## HfAu (space group #129)
PBEsol results
density: 16.55 g/cm³
energy above competing phases: -19 meV/atom
states at Fermi level: 0.51 per eV per atom

## Mn4Co5Ga (space group #123)
r2SCAN results
density: 8.37 g/cm³
energy above competing phases: 60 meV/atom
cohesive energy: 4.08 eV/atom
states at Fermi level: 0.63 per eV per atom

## NiGeTeO6 (space group P42nm)
r2SCAN+U results
density: 6.38 g/cm³
energy above competing phases: -5 meV/atom

## DyMgPd (space group #189)
r2SCAN results
density: 7.59 g/cm³
energy above competing phases: -14 meV/atom
states at Fermi level: 0.80 per eV per atom

## GaCrO3 (space group C2/m)
r2SCAN results
density: 5.35 g/cm³
energy above competing phases: 6 meV/atom
cohesive energy: 5.22 eV/atom

## CaZnTeS (space group #160)
r2SCAN+rVV10 results
density: 3.69 g/cm³
energy above competing phases: 211 meV/atom
cohesive energy: 3.67 eV/atom

## CoPSe (space group #61)
r2SCAN+rVV10 results
density: 6.41 g/cm³
energy above competing phases: -54 meV/atom
cohesive energy: 4.25 eV/atom
experiment: density = 6.39 g/cm³ (pararammelsbergite type, 298 K, X-ray density)

## GaNb3N4 (space group #221)
PBEsol results
density: 7.98 g/cm³
energy above competing phases: 375 meV/atom
states at Fermi level: 0.58 per eV per atom

## TaCo2B2 (space group #139)
r2SCAN results
density: 11.23 g/cm³
energy above competing phases: 4 meV/atom
cohesive energy: 6.46 eV/atom
states at Fermi level: 0.49 per eV per atom

## Ta3Mo5 (space group #71)
optB86b-vdW results
density: 13.02 g/cm³
energy above competing phases: 2 meV/atom
states at Fermi level: 0.49 per eV per atom

## Sc3Bi2Te (space group #12)
r2SCAN+rVV10 results
density: 7.16 g/cm³
energy above competing phases: 18 meV/atom
cohesive energy: 4.37 eV/atom
states at Fermi level: 0.39 per eV per atom

## Sc2V3Si4 (space group #14)
r2SCAN results
density: 4.42 g/cm³
energy above competing phases: -40 meV/atom
cohesive energy: 5.30 eV/atom
states at Fermi level: 0.45 per eV per atom